crystal  space group  system  method  defect formation energy [eV]
trigonal MoSeS  P-3m1  neutral V_Mo defect, at the Mo-rich extreme  r2SCAN+rVV10  6.43